DFT results

1. amorphous InGaZnO4, O atom (bonded to 3 In and 1 Ga; 3.86 Å from the defect) at an O vacancy (charge +2; the missing O was bonded to 1 In and 3 Zn; nearest metals Zn at 2.0 Å, In at 2.2 Å, Zn at 2.4 Å, Zn at 2.7 Å and Zn at 3.3 Å): r²SCAN (remark: not checked against measurements; a learned potential made the glass; includes a lasting rearrangement of the glass; without the cell's charged background, about 0.2 eV higher per unit of positive charge; with the core hole its sign may differ) initial-state chemical shift of the O 1s binding energy from its mean in the defect-free film -0.07 eV, initial-state O 1s core-level binding energy shift relative to the same atom in the defect-free structure -0.06 eV